crystal; system; theory; remark; result
CHCHCHC* on TiSi2(131) (C54 phase, Si/Ti termination, cell with a < b < c); -; optB88-vdW//rev-vdW-DF2; the same calculation in rev-vdW-DF2 missed its lab check; formation energy referenced to gas-phase CH4 and H2 3.51 eV
Si vacancy near the Si4O5N2/Si(001) interface; 8.9 Å into the Si from interface 2, at a site bonded to 4 Si, Fermi level at the VBM of Si, against Si; r2SCAN; "one site in one model; a nearby site is lower; a lower state of another sort isn't counted; not checked against measurements"; "defect formation energy E_f for q = +1 4.06 eV; defect formation energy E_f for q = -1 4.53 eV"
Mo(CH2CCH2)* on Mo(321); -; rev-vdW-DF2; this method missed its lab check; ΔE_f (vs. Mo(s), CH4(g), H2(g)) 2.18 eV
Ta((CH3)3CN)(N(CH3)2)2(NH) adsorbed on N-terminated ε-TaN(10-11); -; r2SCAN+rVV10//rev-vdW-DF2; the same calculation in rev-vdW-DF2 missed its lab check; formation energy relative to Ta(s), CH4(g), NH3(g) and H2(g) 1.55 eV
CH2CHC adsorbed on Ir(111); -; RPBE//rev-vdW-DF2; the same calculation in rev-vdW-DF2 missed its lab check; formation energy referenced to gas-phase CH4 and H2 3.44 eV
CHCHCHCHC adsorbed on Al/Ni-terminated NiAl(110); -; optB88-vdW//rev-vdW-DF2; the same calculation in rev-vdW-DF2 missed its lab check; formation energy referenced to gas-phase CH4 and H2 6.28 eV
CHCCHCCH* on Ru(0001); -; RPBE//rev-vdW-DF2; the same calculation in rev-vdW-DF2 missed its lab check; formation energy referenced to gas-phase CH4 and H2 6.33 eV
RuO3(OH)* on mixed Ru/Si-terminated RuSi(110) (CsCl structure); -; r2SCAN+rVV10//rev-vdW-DF2; the same calculation in rev-vdW-DF2 missed its lab check; ΔE_f (vs. Ru(s), H2O(g), H2(g)) 1.02 eV
adsorbed Ta(CH3)Cl4 on Al-terminated Al3Ta(110); -; optB88-vdW//rev-vdW-DF2; the same calculation in rev-vdW-DF2 missed its lab check; formation energy relative to Ta(s), CH4(g), HCl(g) and H2(g) -4.79 eV
substitutional C at the Si site near the interface between SiO2 and the polar faces of 4H-SiC; 5.8 Å into the 4H-SiC from interface 1, the Si face, (0001), of 4H-SiC against SiO2, at a site bonded to 4 C, Fermi level at the VBM of 4H-SiC, against graphite and Si; r2SCAN; "one site in one model; not checked against measurements"; "defect formation energy E_f for q = +1 3.92 eV; defect formation energy E_f for q = 0 3.55 eV"
SiCl2SiCl3 adsorbed on Ni/Si-terminated NiSi(111) precovered with 2.6 Si per nm²; 1.16 nm² cell; RPBE//rev-vdW-DF2; the same calculation in rev-vdW-DF2 missed its lab check on clean surfaces; "formation energy (gas-phase references: HCl, SiH4, H2) -3.46 eV; adsorption energy penalty vs. the clean surface (positive = weaker binding) 0.19 eV"
interstitial O in amorphous InGaZnO4 of low density (4.75 g/cm³); at a site where it rests at charge 0 as a peroxide ion, with O bonded to Ga at 1.90 Å, In at 2.28 Å, and O bonded to Zn at 2.15 Å, In at 2.25 Å, In at 2.26 Å, Fermi level at the conduction band minimum, against ½O2; r2SCAN; "a learned potential made the glass; not checked against measurements, and a related check on crystals missed; one site in one model"; E^f (q = 0) 0.71 eV